compound & space group & system & functional & remark & result \\
\hline
anatase TiO$_{2}$ & #141 & -1% biaxial strain in the (001) plane & r²SCAN & - & ΔE vs. the undeformed cell 2.333 meV/atom; average in-plane stress (tensile positive) -3.107 GPa \\
Pt$_{6}$ZnSb & #123 & +2.4% biaxial strain in the (001) plane & r²SCAN & doubtful & ΔE vs. the undeformed cell 12.37 meV/atom \\
BaCa$_{3}$Rh$_{6}$Cu$_{2}$ & #160 & -3.6% uniaxial strain along [0001], other dimensions held & MACE-MPA-0 (machine-learned potential) & - & ΔE vs. the undeformed cell 12.22 meV/atom; axial stress under uniaxial loading (tensile positive) -6.053 GPa \\
orthorhombic SiSe2 & Ibam & -1.5% biaxial strain in the (001) plane & rev-vdW-DF2 & - & ΔE vs. the undeformed cell 1.480 meV/atom; average in-plane stress (tensile positive) -0.480 GPa \\
NaBaCoH6 & F-43m & +2.25% shear strain between [110] and [001] & PET-OMat-S (machine-learned potential) & - & ΔE vs. the undeformed cell 0.168 meV/atom; stress in shear 0.218 GPa \\
In$_{2}$ZrSe$_{3}$ & #11 & +2.4% biaxial strain in the (010) plane & r2SCAN+rVV10 & - & ΔE vs. the undeformed cell 4.424 meV/atom; average in-plane stress (tensile positive) 1.017 GPa \\
Fe$_{13}$Ge$_{3}$ & #221 & -1.5% uniaxial strain along [111] & PET-OMat-S (machine-learned potential) & - & ΔE vs. the undeformed cell 2.275 meV/atom; axial stress under uniaxial loading (tensile positive) -4.332 GPa \\
Ti3C2As & P63/mmc & -3% biaxial strain in the (10-10) plane, other dimensions held & r²SCAN & doubtful & ΔE vs. the undeformed cell 33.62 meV/atom \\